r2SCAN with HSE06 band edges predicts that a N-for-O substitution (N_O) in BaLa2O4 (space group Fd-3m) (in the growth limit that most favours this defect) has a defect formation energy E^f for a mid-gap Fermi level of 1.56 eV.

r2SCAN+rVV10 gives an InSe/GeBi2Te4 heterobilayer an interface dipole barrier of 0.028 eV.

DFT-r2SCAN gives the 189Os Mössbauer effect in Bi3OsO8 (space group P-1) a Mössbauer quadrupole coupling of osmium of 11.58 mm/s, an electric field gradient Vzz at Os of 16.3 ×10²¹ V/m² and an asymmetry parameter η of the Os EFG tensor of 0.29.

DFT-r2SCAN gives Dy5Ir4Si10 (space group P4/mbm) an electric field gradient Vzz at Ir of -7.82 ×10²¹ V/m², an asymmetry parameter η of the Ir EFG tensor of 0.62, a magnitude of e²qQ/h at the Ir site of 154 MHz and a max. NQR freq. (Ir) of 81.9 MHz.

HSE06 + SOC predicts that conduction electrons in BaMg2Sn2 (space group P4/nmm) has a Seebeck coefficient (1e+18 cm⁻³ doping, 900 K) of -2 μV K⁻¹, a Seebeck coefficient (1e+19 cm⁻³ doping, 900 K) of -2 μV K⁻¹, a Seebeck coefficient (1e+20 cm⁻³ doping, 900 K) of -1 μV K⁻¹ and a Seebeck coefficient (1e+21 cm⁻³ doping, 900 K) of -1 μV K⁻¹.

r2SCAN + SOC gives Y2MnCo (space group R3m) a magnetocrystalline anisotropy coefficient of -0.41 MJ/m³ and an anisotropy energy E_ani of -0.12 meV per magnetic atom.

r2SCAN+U shifted to the HSE06 gap gives Cr2RhWO8 (space group Cmmm) a real refractive index (589 nm) of 2.34.

HSE06 + SOC predicts that Ge7Si25 (space group P1) has a 900 K thermoelectric power (TEP) without doping of -30 μV K⁻¹.

DFT-r2SCAN gives La2OSeF2 (space group R-3m) a hole–LO-phonon Fröhlich coupling αh of 3.97, a hole polaron binding energy of 187 meV and a hole polaron effective mass of 6.3 m_e.

DD-RSH-CAM predicts that interstitial H in Cu3PSe3S (space group Cm) has a charge-state transition level (1−/1+) referenced to the VBM of 0.71 eV and a charge-state transition level (1−/1+) under the CBM of 0.60 eV.

DFT-r2SCAN gives Sr5MgZn2 (space group I4/mcm) a ρ × λ (worst axis) of 50.9 ×10⁻¹⁶ Ω m².

r2SCAN + SOC gives Ti6FeCo (space group I4/mmm) a magnetocrystalline anisotropy coefficient of -0.10 MJ/m³ and an anisotropy energy E_ani of -0.038 meV per magnetic atom.

r2SCAN+U predicts that CaFeSn(PO4)3 (space group R3c) (at 300 K) has a phonon thermal conductivity (κph) of 2.2 W/(m·K), an isotope-pure lattice thermal conductivity (LTC) of 2.2 W/(m·K), a κph with boundary scattering for 100 nm grains of 1.9 W/(m·K), a lattice thermal diffusivity of 1.0 mm²/s and an anharmonic linewidth/frequency (heat-capacity-weighted, %) of 3.3.

r2SCAN with HSE06 band edges predicts that antisite S on the Cd sublattice (S_Cd) in Cd3O2S (space group Cc) (4a site at x = 0, y = 0.08, z = 0, growth conditions giving the lowest defect formation energy) (remark: further charges may be stable) has a defect formation energy E^f for a mid-gap Fermi level of 0.81 eV.

r2SCAN+rVV10 with HSE06 band edges gives PbSe(110) on top of SrO(100) (remark: this method missed its lab check) a band offset CBM(film) − CBM(substrate) of -3.08 eV.

DFT-r2SCAN predicts that Sc3RuAu2 (space group P4/mmm) has a magnitude of e²qQ/h at the Au site of 105 MHz and a max. NQR freq. (Au) of 52.6 MHz.